First-principles data

Task: estimate the CCSD(T)-corrected RPA+rSE//r2SCAN+rVV10 result for HF adsorption on the bare alpha-quartz SiO2(0001) slab capped by siloxane bridges (molecularly adsorbed at 0.70 per nm²) (remark: not checked against measurements).
Answer: adsorption energy (negative if bound) -0.20 eV